DFT results

formula; space group; case; method; result
K2MgSnTe4; I-42m; (100) surface, 4.3 Å film; r2SCAN; E_surf 0.20 J m-2
SrNiCuSi; R3m, No. 160; (11-20) surface plane, 6.1 Å thick film; optPBE-vdW; electron work function 3.52 eV
ScSbO4; P21/c, No. 14; (0 0 1) surface plane, 10.5 Å thick film; r2SCAN+D3(BJ); electron affinity 4.39 eV
HfNb2Sb; Cmcm, No. 63; (0 0 1) surface plane, 7.1 Å thick film; PBEsol; density of states N(E) averaged over approximately EF ± 0.2 eV 0.961 states/eV per atom
Nb14VPt; P4/mmm, No. 123; Mo atom occupying a Nb lattice site (site 1 of 5), 1 in every 28 substituted; LDA; density of states N(E) averaged over approximately EF ± 0.4 eV 1.066 states/eV per atom
ordered GeS0.375Se0.625; P1, No. 1; neutral missing Ge atom (site 6 of 6), periodic cell with 32 atoms; B1WC; "calculated HOMO-LUMO energy gap ΔEHL 0.000 eV; total spin moment per cell 0.000 μB; largest atomic spin magnetic moment 0.000 μB"
InFeTa2O8; Cm, No. 8; -; OFR2; "hole effective mass (harmonic mean over directions) 3.668 m_0; largest atomic spin magnetic moment 4.017 μB"
SrPd2ZnAl; I-4m2, No. 119; (1 0 0) surface plane, 6.3 Å thick film; HSE06; density of states N(E) averaged over approximately EF ± 0.2 eV 0.450 states/eV per atom